First-principles data

We ran r2SCAN on HSE06 geometries on Si incorporated on the B sublattice neighboring a vacancy on the B sublattice (Si_B–V_B) in boron nitride (BN) (#216) (charge +1, spin 3/2, about Cs symmetry, nucleus: N with 3 B at 1.53 Å, with the most spin) (remark: in a test radical the isotropic part was over 25% off the all-electron value) and found that its isotropic hyperfine parameter A_iso of ¹⁴N is 22.2 MHz and its nitrogen-14 anisotropic hyperfine parameter (A∥ − a)/2 is 12.0 MHz. When Be on Al's site in wurtzite AlN (P63mc) (charge 0, spin 1/2, about C3v symmetry, nucleus: N with 1 Be at 1.72 Å and 3 Al at 1.89 to 1.91 Å, 3.23 Å from the atom with the most spin, mean of 3 alike) is calculated with DD-PBE0 on HSE06 geometries, the isotropic hyperfine parameter A_iso of ¹⁴N is 2.17 MHz, the nitrogen-14 anisotropic hyperfine parameter (A∥ − a)/2 is 1.46 MHz, the e²Qq/h (¹⁴N) is -0.39 MHz and the spin density integrated over the atom's Voronoi cell is 0.025 electrons.